| Compound | Space group | experimental value | Theory | Result |
|---|---|---|---|---|
| As3ScSr3 | Cmce, #64 | - | r2SCAN+rVV10 | electron density-of-states effective mass 2.1 m_0; effective conduction band density of states (300 K) 7.6e+19 cm^-3; CB1–CB2 separation 0.05 eV; effective mass of holes 1.3 m_0; hole DOS effective mass 2.0 m_0; N_V (300 K) 7.2e+19 cm^-3 |
| BiOF | Pnma | BiOF (E0_1 type, P4/nmm): density 9.1 g/cm³ | r2SCAN+rVV10 | shear modulus of elasticity 34.6 GPa; E 90.6 GPa; Poisson's ratio 0.31; theoretical density 9.49 g/cm³; bulk modulus B 77.9 GPa; A^U 0.66 |
| InIr4La2Sb3 | P-4m2, #115 | - | DFT-r2SCAN | Sb 5p partial density of states at the Fermi level per eV per Sb atom 0.28 |
| Al5HfRu | P4/mmm, #123 | - | DFT-r2SCAN | L* (CIELAB colour) 77; color coordinate a* 1; b* 9; chroma in the CIE L*a*b* colour space 9 |
| Pd2Y2Zn15 | R-3m, #166 | - | DFT-r2SCAN | interband part of Im ε(ω) at a photon energy of 3 eV 15; interband part of Im ε(ω) at a photon energy of 5 eV 6.5 |
| K3Os(SO2)(CN)4·H2O | P-1 | - | r2SCAN+rVV10 | stiffness matrix element C44 13.3 GPa; stiffness matrix element C55 17.3 GPa; stiffness matrix element C66 11.0 GPa; stiffness matrix element C14 2.8 GPa; stiffness matrix element C15 -2.8 GPa; stiffness matrix element C16 -2.4 GPa |
| CaCuF8Hg2 | P-1, #2 | - | DFT-r2SCAN | volume 13.6 Å³ per atom |
| T′-Pr2CuO4 | I4/mmm | - | r2SCAN+U | average atomic basin volume of praseodymium from Bader analysis 16.6 Å³; average atomic basin volume of copper from Bader analysis 12.3 Å³; average atomic basin volume of oxygen from Bader analysis 13.2 Å³ |